According to revTPSS, V2Pd3 [I4/mmm] has an electronic density of states near the Fermi level (within about 0.2 eV) of 1.013 states/eV per atom.
At the r2SCAN level, Sr₂PtPdPb₄ intermetallic [Amm2] shows an electronic density of states near the Fermi level (within about 0.2 eV) of 0.362 states/eV per atom.
According to PBEsol, Cu2Ge3 [P63/mmc] (on the lattice of Au2Ge3) has an electronic density of states near the Fermi level (within about 0.2 eV) of 0.506 states/eV per atom.
At the optB88-vdW level, FeAl₅ intermetallic [P6̄2m] shows an electronic density of states near the Fermi level (within about 0.2 eV) of 0.549 states/eV per atom and a maximum spin magnetic moment on a single atom of 0.100 μ_B.
At the r2SCAN level, W5Al2C3 [R-3m] shows an electronic density of states near the Fermi level (within about 0.2 eV) of 0.638 states/eV per atom.
At the r²SCAN+D3(BJ) level, the molybdenum tin selenide Mo₂SnSe₆ [Cm] shows an electronic density of states near the Fermi level (within about 0.2 eV) of 0.267 states/eV per atom.
According to r2SCAN, Zr6In2N [P4/mmm] (on the lattice of Ti6In2N) has an electronic density of states near the Fermi level (within about 0.2 eV) of 0.743 states/eV per atom.
At the rev-vdW-DF2 level, TaVSSe3 [P3m1] shows an electronic density of states near the Fermi level (within about 0.2 eV) of 0.568 states/eV per atom, a spin polarization near EF of -4.71 % and a maximum spin magnetic moment on a single atom of 0.588 μ_B.
At the WC level, AgZn5 [Cmmm] shows an electronic density of states near the Fermi level (within about 0.2 eV) of 0.285 states/eV per atom.
According to r²SCAN+SOC, U₂NiZnSn₂ intermetallic [P6̄m2] has an electronic density of states near the Fermi level (within about 0.2 eV) of 1.039 states/eV per atom, a maximum spin magnetic moment on a single atom of 2.581 μ_B and a largest orbital moment magnitude on any atom of 1.014 μ_B.
According to PBEsol, Ti5Cu4Al [P4/mmm] (on the lattice of Ti5Ru4Al) has an electronic density of states near the Fermi level (within about 0.2 eV) of 0.984 states/eV per atom, a spin polarization near EF of -7.37 %, an isotropic shear modulus μ (Hill approximation) of 36.35 GPa, a VRH Young's modulus of 100.2 GPa, a second-order elastic constant C11 of 156.5 GPa and a second-order elastic constant C12 of 122.2 GPa.
At the LDA level, the lithium cadmium silicide Li₂CdSi [Fm3̄m] shows an electronic density of states near the Fermi level (within about 0.2 eV) of 0.314 states/eV per atom, a mean carrier speed at the Fermi energy of 8.551 10⁵ m/s, an isotropic shear modulus μ (Hill approximation) of 26.48 GPa, a VRH Young's modulus of 69.12 GPa, a second-order elastic constant C11 of 66.92 GPa and a second-order elastic constant C12 of 55.29 GPa.
At the LDA level, SbO₂ [I4₁/amd] (lattice parameters set to BiO₂ values) shows an electronic density of states near the Fermi level (within about 0.2 eV) of 0.207 states/eV per atom.
At the LDA level, Mn2Au3 [I4/mmm] (+3% biaxial strain in the (001) plane) shows an electronic density of states near the Fermi level (within about 0.2 eV) of 0.496 states/eV per atom, a spin polarization near EF of -33.03 %, a maximum spin magnetic moment on a single atom of 3.603 μ_B, a strain energy Es of 14.41 meV atom⁻¹ and a mean biaxial stress (tension positive) of 5.220 GPa.
According to r2SCAN, MnPt2Ni3 [Pmmm] (at 4 GPa) has an electronic density of states near the Fermi level (within about 0.2 eV) of 0.783 states/eV per atom, a spin polarization near EF of -42.43 % and a maximum spin magnetic moment on a single atom of 3.612 μ_B.
At the r²SCAN-L level, HfNi3Si4 [Pm] (-1.5% biaxial strain in the (010) plane) shows an electronic density of states near the Fermi level (within about 0.2 eV) of 0.408 states/eV per atom, a strain energy Es of 5.616 meV atom⁻¹ and a mean biaxial stress (tension positive) of -3.897 GPa.